When Sr2PdAl4Si3 (P-4m2, No. 115) is calculated with DFT-r2SCAN, the field gradient Vzz (Sr) is 2.27 ×10²¹ V/m², the field gradient's asymmetry (Sr) is 0.89, the quadrupole coupling size (Sr) is 16.8 MHz, the highest NQR line (Sr) is 2.61 MHz, the field gradient Vzz (Pd) is -7.74 ×10²¹ V/m² and the field gradient's asymmetry (Pd) is 0.00.
When NaV3Br8 (R-3m) is calculated with r2SCAN+U+rVV10, the states at the Fermi level per eV per atom of its element (V 3d) is 1.08 and the states at the Fermi level per eV per atom of its element (Br 4p) is 0.097.
When BaZn(SO4)2 (P-3, No. 147) is calculated with DFT-r2SCAN, the hole mass (in the ab plane) is 3.6 m_e and the hole mass (along c) is 2.6 m_e.
We ran r2SCAN+rVV10 on Cs4NpCl7 (C2/m, No. 12) and found that its energy above hull is 68 meV/atom, its cohesive energy is 3.80 eV/atom, its density is 3.69 g/cm³ and its formation energy with spin-orbit coupling is -2.344 eV/atom.
We ran r2SCAN shifted to the HSE06 gap on BiCuGe2O6 (C2/c, No. 15) and found that its calculated onset above band gap is 0.06 eV, its onset of direct absorption at 10 per μm is 3.78 eV, its direct absorption at 589 nm is 0.00 per μm and its efficiency of an ideal solar cell 0.5 μm thick by direct absorption is 7.7 %.
We ran DFT-r2SCAN on La2Au2Sn (Immm) and found that its volume is 26.4 Å³ per atom.
When Cu2AuSiS4 (I-42m) is calculated with DFT-r2SCAN, the interband ε2 (0.5 eV) is 13, the interband ε2 (0.75 eV) is 13, the interband ε2 (1 eV) is 6.2, the interband ε2 (1.25 eV) is 3.1, the interband ε2 (1.5 eV) is 1.3 and the interband ε2 (2 eV) is 0.57.
We ran DFT-r2SCAN on Ca2AgAu2Zn (Ibam, No. 72) and found that its states at the Fermi level is 0.49 per eV per atom.
We ran DFT-r2SCAN on MoO3 (Cmcm) and found that its bulk over shear modulus is 2.07, its longitudinal sound speed is 6.35 km/s, its transverse sound speed is 3.45 km/s, its mean sound speed is 3.85 km/s, its Debye temperature is 472 K and its minimum lattice thermal conductivity is 1.3 W/(m K). Measurements on MoO3 (Pnma) find a Debye temperature of 340 K (calorimetric, specific heat).
When Ca2Pd4SbAs3 (P-4m2, No. 115) is calculated with DFT-r2SCAN, the formation energy is -0.75 eV per atom.
We ran DFT-r2SCAN on Au2F5 (P-1, No. 2) and found that its energy above hull is 21 meV/atom, its cohesive energy is 2.70 eV/atom, its density is 7.64 g/cm³ and its formation energy with spin-orbit coupling is -1.110 eV/atom.
We ran DFT-r2SCAN on the 119Sn Mössbauer parameters of AuSn5P4 (I4/mmm, No. 139) and found that its mean isomer shift against CaSnO3 or SnO2 is 2.43 mm/s.
We ran DFT-r2SCAN on NiPt2Cu2 (C2/m, No. 12) and found that its shear modulus is 62.8 GPa, its Young's modulus is 171 GPa, its Poisson ratio is 0.36, its density is 14.7 g/cm³, its hydrostatic bulk modulus is 206 GPa and its universal anisotropy index is 1.3.
We ran DFT-r2SCAN on IrPd4In5 (P4/mmm, No. 123) and found that its states at Fermi level with spin-orbit coupling is 0.31 per eV per atom.
We ran r2SCAN+rVV10 on FrAg2AuS2 (C2/m, No. 12) and found that its distance to the next valence band is 0.21 eV.
We ran r2SCAN+U+rVV10 on Cs4MnSbCl12 (P4/mmm, No. 123) and found that its hole mass (in the ab plane) is 6.9 m_e.
When YRhPd2Ga4 (R-3m, No. 166) is calculated with DFT-r2SCAN, the reflectance (450 nm) is 44 %, the reflectance (550 nm) is 48 %, the reflectance (633 nm) is 54 % and the reflectance (650 nm) is 55 %.
We ran DFT-r2SCAN on Sr2PtZn6 (P-3m1, No. 164) and found that its volume is 19.6 Å³ per atom.
We ran r2SCAN+rVV10 on Pb2CdO2Br2 (C2/m, No. 12) and found that its electron effective mass is 0.46 electron masses.
We ran DFT-r2SCAN on ScAg2Zn (F-43m, No. 216) and found that its interband ε2 (3 eV) is 7.3 and its interband ε2 (5 eV) is 7.8.
When Sr2Au3 (R-3m, No. 166) is calculated with DFT-r2SCAN, the mean Bader charge (Sr) is 1.43 e and the mean Bader charge (Au) is -0.95 e.
We ran DFT-r2SCAN on Mn2O2(CN2) (C2/m, No. 12) and found that its volume is 10.6 Å³ per atom.
When PdSn(BO3)2 (P-1, No. 2) is calculated with DFT-r2SCAN, the elastic constant (C45) is 5.1 GPa, the elastic constant (C46) is -9.0 GPa and the elastic constant (C56) is -41.2 GPa.
We ran DFT-r2SCAN on La5RhIn2 (Pbam) and found that its resistivity times mean free path along worst axis is 32.2 ×10⁻¹⁶ Ω m².
We ran DFT-r2SCAN on Zr3P (P4_2/n, No. 86) and found that its elastic constant (C16) is -3.0 GPa.
When ordered Sn2Se0.5S2.5 (C2/m, No. 12) is calculated with r2SCAN+rVV10, the field gradient Vzz (Se) is -15.3 ×10²¹ V/m² and the field gradient's asymmetry (Se) is 0.33.
We ran r2SCAN+rVV10 on Tl5AtCl4 (C2/m, No. 12) and found that its mean Bader charge (Tl) is 0.68 e, its mean Bader charge (At) is -0.49 e and its mean Bader charge (Cl) is -0.73 e.
We ran DFT-r2SCAN on FeCoPd2 (Cm) and found that its nearest neighbours (Fe–Co) is 2.39 Å, its nearest neighbours (Fe–Pd) is 2.60 Å and its nearest neighbours (Co–Pd) is 2.61 Å.
We ran r2SCAN+rVV10 on Mg2SiTe4 (Pnma, No. 62) and found that its electron density of states mass is 1.0 m_e, its effective density of conduction states at 300 K is 2.6e+19 per cm³, its distance to the next conduction band is 0.34 eV, its hole mass is 0.74 m_e, its hole density of states mass is 0.74 m_e and its effective density of valence states at 300 K is 1.6e+19 per cm³.
When CaTaF7 (P2_1/m, No. 11) is calculated with DFT-r2SCAN, the shear modulus is 26.9 GPa, the Young's modulus is 70.8 GPa, the Poisson ratio is 0.32, the density is 5.41 g/cm³, the hydrostatic bulk modulus is 64.7 GPa and the universal anisotropy index is 1.7.
We ran DFT-r2SCAN on Y6Ni2Pt (Immm, No. 71) and found that its mean Bader charge (Y) is 1.13 e, its mean Bader charge (Ni) is -1.90 e and its mean Bader charge (Pt) is -2.99 e.
We ran DFT-r2SCAN on Cs2KRhH6 (Fm-3m, No. 225) and found that its energy above hull is 6 meV/atom, its cohesive energy is 2.56 eV/atom and its density is 3.97 g/cm³.